Computed values

## β-silicon carbide, substitutional tantalum impurity at the carbon site, q = +1, Ta displaced from the lattice site after relaxation
PBEsol (partly with r²SCAN force constants) + T-matrix results
remark: not checked against measurements; the defect's scattering is probably a little low; a charged defect's resonance can depend on the cell's size; from a small supercell, whose images affect the defect strongly
lowest resonant phonon-scattering frequency (sharp or broad, from the scattering phase shifts): 3.4 THz

## C (space group Fd-3m), Mg on C's site, charge +1, 3 unpaired electrons
r²SCAN + T-matrix results
remark: not checked against measurements; leaves out scattering by the defect's spin or reorientation
lowest resonant phonon-scattering frequency (sharp or broad, from the scattering phase shifts): 6.4 THz